Computed values

* hafnium oxide HfO2 (space group Pca21), Ti on the Hf site, charge +1, spin 1/2, about C1 symmetry, nucleus: O with 3 Hf at 2.05 to 2.16 Å, 2.73 Å from the atom with the most spin: r2SCAN on HSE06 geometries (remark: a lower, rearranged state exists; the electron may be partly the host's own; in a test radical the isotropic part was over 25% off the all-electron value) isotropic hyperfine interaction with the oxygen-17 nucleus -8.28 MHz, ¹⁷O dipolar hyperfine coupling T (A∥ = a_iso + 2T) -8.35 MHz
* amorphous phase of LaAlO3, reaction La-O + HCl → La-Cl + H-O of one molecule with one La-O bond, for cleavage of one typical La–O bond of length 2.7 Å, La center bound to 7 O, departing O bound to 2 Al and 2 La, angles at O of 77°, 92° and 134° to the bond: r2SCAN+rVV10 (remark: this method missed its lab check on reaction energies; a learned potential made the glass; other bonds change too; the search is unsure in glasses with a metal; the molecule falls apart with no barrier; the attacked bond doesn't fully break; includes a lasting rearrangement of the glass) reaction energy ΔE referenced to the isolated molecule and the bare glass, negative if favorable -0.40 eV
* 4H-SiC, vanadium on the Si site adjacent to B on the C site, 4H polytype, charge -1, spin 1/2, on the quasi-cubic site of C and the quasi-cubic site of Si, about Cs symmetry, nucleus: V with 3 C at 1.97 to 1.98 Å and 1 B at 2.00 Å, part of the defect and with the most spin: r2SCAN on HSE06 geometries (remark: not checked against measurements; a mean over unlike nuclei or directions; sensitive to the k-mesh) ⁵¹V nuclear quadrupole coupling constant (NQCC) -6.12 MHz
* Al(C2H5)3 adsorbed on Al-terminated θ-CuAl2(001) precovered with 2.2 hfac per nm², 1.83 nm² cell, hfac: hexafluoroacetylacetonate: optB88-vdW//rev-vdW-DF2 (remark: the same calculation in rev-vdW-DF2 missed its lab check on clean surfaces; the layer rearranges into a lower form than its reference; the search may have missed a lower arrangement of the layer) surface binding energy of the adsorbate, E_b (negative if bound) -0.98 eV
* a-GaZnO (Ga:Zn = 1:1), Zn atom (bonded to 5 O; 3.91 Å from the defect) at an O vacancy holding one H (charge -1; as H on metal; the missing O was bonded to 2 Ga and 2 Zn; nearest metals Ga at 1.7 Å, Zn at 2.1 Å, Ga at 2.3 Å, Zn at 2.4 Å and Zn at 2.8 Å): r2SCAN meta-GGA (remark: such values missed their lab check; a learned potential made the glass; it may ionize in a larger cell; metals trap two of the electrons) ⁶⁷Zn quadrupolar coupling constant C_Q 13.0 MHz, electric-field-gradient (EFG) asymmetry η 0.70
* ScAl (space group Pm-3m), free-standing 4.06 nm thick (110) film, 17 atomic layers, 300 K, current along [001]: r2SCAN meta-GGA (remark: not checked against measurements) ballistic conductance per unit width for a Fermi level shift of -0.2 eV 19.5 G₀/nm, ballistic conductance per unit width for a Fermi level shift of -0.1 eV 19.2 G₀/nm, ballistic conductance per unit width for a Fermi level shift of +0.1 eV 18.9 G₀/nm, ballistic conductance per unit width for a Fermi level shift of +0.2 eV 19.8 G₀/nm
* rutile GeO2 (space group P42/mnm), Si on the Ge site adjacent to Ga on the Ge site, charge 0, spin 1/2, about Cs symmetry, nucleus: Ge with 6 O at 1.88 to 1.93 Å, 4.29 Å from the atom with the most spin: DD-PBE0 on HSE06 geometries ⁷³Ge quadrupolar coupling constant 15.7 MHz, atomic spin population (Voronoi partitioning) -0.001 electrons
* cobalt silicide CoSi (space group P213), free-standing (111) slab, 0.76 nm thick,, 12-layer film with dissimilar terminations: Co on top, cut 0.71 Å above the Si layer below it, 3 H/nm² ordered on the top surface, at 300 K with current in the [10-1] direction: RPBE on rescaled r2SCAN geometries (remark: not checked against measurements; functionals differ widely on its moments) ballistic conductance divided by width (G_b/W) 2.43 G₀/nm, ballistic conductance normalised to cross-sectional area 0.244 ×10¹⁵ S/m², ballistic G/A as a fraction of the bulk value 3.23, (σ/τ)/(σ/τ)_bulk at equal constant τ 2.77, majority-spin fraction of the ballistic conductance 54 %, ballistic conductance ratio G/G_clean (same crystallographic direction) 0.911
* CuInP2S6-type CuYP2Se6 monolayer, antipolar form, alternate rows of cells reversed, at the polar phase's lattice: r2SCAN meta-GGA (remark: not checked against measurements) energy difference from the polar phase -46.3 meV per 10-atom cell
* ZrN (space group Fm-3m), S trapped at a vacancy of N, S next to 6 Zr: r2SCAN meta-GGA (remark: not checked against measurements; the lowest interstitial has a host atom off its site, which may take a high barrier to reach; in the undisturbed crystal it would dissolve less, bind to vacancies much more strongly and perhaps move faster; the small cell strains the interstitial, raising its energy) interstitial S–vacancy binding energy without zero-point correction (positive = attractive) 5.85 eV, ZPE-corrected binding energy of interstitial sulfur to the vacancy (positive for attraction) 5.85 eV
* PtAl2 (space group Fm-3m), Ge on Pt's site: PBEsol on r2SCAN geometries (remark: not checked against measurements) heat of solution of germanium (references: bulk Ge and bulk Pt) 1.85 eV
* hydrogen transfer from adsorbed C2H4 to the Si-terminated HfSi(210) surface (b < c < a setting) to form adsorbed CH2CH: harmonic transition-state theory on RPBE//rev-vdW-DF2 log10 of the rate constant of the forward reaction in s⁻¹ at 200 °C 2.9, log10 of the rate constant of the forward reaction in s⁻¹ at 300 °C 4.5, log10 of the rate constant of the forward reaction in s⁻¹ at 400 °C 5.6, 300 °C reverse rate constant per site at unit coverages, log10(k/s⁻¹) 6.2, log10 of the fraction of gas-phase collisions with the surface that lead to reaction at 300 °C -9.0
* reaction Zr(cyclo[C(CH2)CHCHCHCH])(MeCp)* → Zr(MeCp)* + cyclo[C(CH2)CHCHCHCH]* on Si-terminated ZrSi2(021) (axes c < a < b): harmonic transition-state theory on r2SCAN+rVV10//rev-vdW-DF2 (remark: the same calculation in rev-vdW-DF2 missed its lab check on barriers; a lower path, on which other bonds change too, may exist; only an estimate, as no saddle converged) log10 of the rate constant of the forward reaction in s⁻¹ at 200 °C -4.5, log10 of the rate constant of the forward reaction in s⁻¹ at 300 °C -1.2, log10 of the rate constant of the forward reaction in s⁻¹ at 400 °C 1.1, 300 °C reverse rate constant per site at unit coverages, log10(k/s⁻¹) -6.2
* amorphous oxide with a metal composition of In:Ga:Zn = 2:1:1, 14 O atoms (those within 4 Å of the defect) at an O vacancy holding one H (charge -1; as H on metal; the missing O was bonded to 3 In and 1 Zn; nearest metals Zn at 1.7 Å, In at 1.9 Å, In at 2.0 Å, In at 2.4 Å and Ga at 3.7 Å): r2SCAN meta-GGA (remark: not checked against measurements; a learned potential made the glass; it may ionize in a larger cell; metals trap two of the electrons, and in HSE06 such forms are almost never as stable as charge +1; without the cell's charged background, about 0.2 eV higher per unit of positive charge) average initial-state O 1s BE shift vs. the same atoms in the defect-free cell -0.14 eV
* amorphous oxide with a metal composition of In:Ga:Zn = 1:3:6, O atom (bonded to 1 In, 1 Ga and 2 Zn at 1.88 to 2.18 Å), defect-free, melt-quenched sample 5: HSE06 on r2SCAN geometries (remark: such values missed their lab check; a learned potential made the glass) nuclear quadrupole coupling constant C_Q of ¹⁷O 2.35 MHz
* a-InZnO (In:Zn = 1:2), O atom (bonded to 1 In and 3 Zn; 3.28 Å from the defect) at an O vacancy holding one H (charge -1; as H on metal; the missing O was bonded to 5 Zn; nearest metals Zn at 1.8 Å, Zn at 1.9 Å, Zn at 2.1 Å, Zn at 2.2 Å and Zn at 2.3 Å): HSE06 on r2SCAN geometries (remark: such values missed their lab check; a learned potential made the glass; it may ionize in a larger cell; metals trap two of the electrons, and in HSE06 such forms are almost never as stable as charge +1) nuclear quadrupole coupling constant C_Q of ¹⁷O -1.47 MHz